Calculated properties

compound & symmetry & theory & calculated band-gap energy [eV] \\
\hline
Zn4SiAs4 & P-43m & HSE06 & 0.00 \\